First-principles data

Within r²SCAN, Ru-site Mn at the commensurate RuAl(110)/3C-SiC(111) heterointerface, Si-terminated on the SiC side (substituting on the most compressed Ru site, one solute atom per 1.64 nm², matched at 13:20 surface cells, rotated by 16.1°, SiC strained by 0.8% and -1.3%) (remark: not checked against measurements; an idealized interface, with no sites tried inside the SiC) is found to have a solute binding energy relative to a substitutional site in bulk RuAl, negative if bound of 0.22 eV.